First-principles data

Q: What does optB86b-vdW give for a bilayer of PtSSe (S-Pt-Se from the bottom) on PtSSe (Se-Pt-S from the bottom) in AcB AcB stacking (sites lettered from the bottom, anions in capitals) (remark: not checked against measurements)?
A: The valence band maximum relative to the vacuum above is -4.912 eV and the conduction band minimum relative to the vacuum above is -4.502 eV.